Computed values

SiO2(101) (α-cristobalite, 4.9 single silanols/nm²), band of the skeletal bend at N bonded to two C and Mo (mixed with the Mo-N stretch of N bonded to two C and Mo; one mode per cell) at the reacting site after the step O-H* + Mo(NtBu)2(NMe2)2 → O-Mo(NtBu)2(NMe2)* + HNMe2, in-plane cell area of 1.6 nm² | rev-vdW-DF2 (remark: such values missed their lab check in r2SCAN+rVV10; the product may have lower forms) | harmonic wavenumber: 326 cm-1